| compound | space group | theory | theoretical VBM–CBM gap [eV] |
|---|---|---|---|
| AuCuBrI | P3m1 | DFT (r2SCAN) | 0.32 |